PBE run on RbGaS2 [C2/c] finished: density ρ = 2.97 g/cc, energy relative to competing phases = 24 meV per atom, crystal binding energy relative to isolated atoms = 3.42 eV/atom
r2SCAN+U run on Tl2MnPdF6 [P4/mmm] finished: density ρ = 7.29 g/cc, energy relative to competing phases = 19 meV per atom
PBE run on Cs2PbS2 [Ibam], NM calculation finished: density ρ = 4.36 g/cc, crystal binding energy relative to isolated atoms = 2.96 eV/atom
r²SCAN run on K2Sr2Mo3O12 [P1] finished: density ρ = 3.47 g/cc, energy relative to competing phases = 59 meV per atom, crystal binding energy relative to isolated atoms = 5.49 eV/atom
r²SCAN run on BaZnSbAs [P4/nmm] finished: density ρ = 6.03 g/cc, energy relative to competing phases = 20 meV per atom, crystal binding energy relative to isolated atoms = 3.07 eV/atom, density of states at the Fermi level = 0.09 per eV per atom
r²SCAN run on NaAsTeO6 [P312] finished: density ρ = 4.78 g/cc, energy relative to competing phases = -59 meV per atom, crystal binding energy relative to isolated atoms = 3.97 eV/atom
r²SCAN run on indium monosulfide [Pnnm] finished: density ρ = 4.91 g/cc, energy relative to competing phases = -37 meV per atom, crystal binding energy relative to isolated atoms = 3.38 eV/atom [experiment: density 5.18 g/cm³]
r²SCAN run on SrHgCd [P6_3/mmc] finished: density ρ = 7.67 g/cc, energy relative to competing phases = -5 meV per atom, crystal binding energy relative to isolated atoms = 1.58 eV/atom, density of states at the Fermi level = 0.61 per eV per atom